## CuVO3 (space group #161)
r2SCAN+U results
heat of formation: -1.7 eV atom⁻¹